Calculated properties

| Formula | Case | Theory | Remark | Result |
|---|---|---|---|---|
| substrate-free HfO2 film 5 cation layers thick, cut parallel to the (111) plane of the non-polar Pbcn crystal | clean surfaces, biaxial strain ε = -1.5%, indices of the 4.9 × 5.7 × 5.2 Å bulk cell | r²SCAN+rVV10 | not checked against measurements; the film left that phase as it relaxed, and what it became depends on the search | average surface M–O_2c bond length 1.98 Å; average Bader charge on surface O atoms bonded to 2 cations -1.26 e; average surface M–O_3c bond length 2.13 Å; average Bader charge on surface O atoms bonded to 3 cations -1.32 e; average surface M–O_4c bond length 2.19 Å; average Bader charge on surface O atoms bonded to 4 cations -1.34 e |
| substrate-free ZrO2 film with a thickness of 8 cation layers, cut parallel to the (101) plane of the polar Pca21 crystal | polar axis along c, 2 H2O adsorbed on each surface and 1 H⁺ transferred from the positive to the negative surface per 37 Å² cell | r²SCAN+rVV10 | not checked against measurements | average bond length of 2-fold coordinated O at the positive polar surface 1.99 Å; average net atomic charge (Bader) of oxygen with 2 cation neighbors at the polarization's positive face -1.26 e; average bond length of 3-fold coordinated O at the positive polar surface 2.12 Å; average net atomic charge (Bader) of oxygen with 3 cation neighbors at the polarization's positive face -1.33 e; average bond length of OH coordinated to 1 cation on the positively polarized surface 1.98 Å; average QTAIM charge of OH with 1 cation neighbor at the surface with positive polarization charge -0.67 e |
| a free-standing (112) film of 10 cation layers cut from tetragonal (P42/nmc) Hf0.5Zr0.5O2 | indexed on a 3.6 × 3.6 × 5.2 Å cell, Hf and Zr in alternate planes, bare | r²SCAN+rVV10 | not checked against measurements; it may have no barrier to the lower form; only metastable | average surface M–O_2c bond length 2.01 Å; average Bader charge on surface O atoms bonded to 2 cations -1.25 e; average surface M–O_3c bond length 2.11 Å; average Bader charge on surface O atoms bonded to 3 cations -1.31 e |